Computed values

| Compound | Space group | System | Functional | Remark | Result |
|---|---|---|---|---|---|
| In2Al2NAs3 | Amm2 | neutral vacancy on the Al sublattice, 32-atom supercell, elemental reference states | PET-OMAD-S (machine-learned potential) | - | formation energy 3.14 eV |
| GeSi7C7Sn | P3m1 | Al substituting for Si (site 4 of 7), 1 in 21 | r2SCAN-L | - | density of states within about 0.4 eV of the Fermi level 0.070 states/eV per atom |
| LiZrRhSn(110) surface | F-43m | thickness t = 4.5 Å | PBEsol+DMFT | - | largest lasting moment of a d shell in the paramagnet 0.051 μB; largest instantaneous moment of a d shell 1.176 μB |
| Ce2Ni2Sn | Immm | - | LDA | - | magnetic moment 0.05 μB/atom |
| Ru2CoNi(11-20) surface | P-6m2 | thickness t = 3.9 Å | PBEsol | - | calculated band gap 0.00 eV |
| Mg12RhIn3 | P4/mmm | neutral interstitial H atom, supercell of 32 atoms | PBEsol | - | density of states within about 0.4 eV of the Fermi level 0.417 states/eV per atom |
| Mg2Zn5O7 | Immm | Cu replacing Zn (site 2 of 3), x_Cu = 10% | r2SCAN+rVV10 | - | calculated widest gap near the Fermi level 1.048 eV; calculated gap between filled and empty levels 1.048 eV |
| Rb2KAs | P63/mmc | P substituting for As, 1 in 8 | SCAN+rVV10 | doubtful: it includes the strain energy of another functional's geometry | substitution energy 0.39 eV |